Calculated properties

Crystal  Symmetry  Case  Theory  Result
BaSe2S  P-421m  -  r2SCAN+rVV10  average volume per atom 27.4 Å³/atom
CoCuLa3  P-1, #2  (101) facet, no spin  r2SCAN  vacuum work function 2.65 eV
BiNiO4  I4_1md, #109  -  HSE06  average volume per atom 11.6 Å³/atom
ordered Hg0.25Zn0.75Te  I-42m, #121  -  HSE06  calculated smallest valence-to-conduction band separation at the same k-point 1.56 eV; calculated Eg (with SOC) 1.25 eV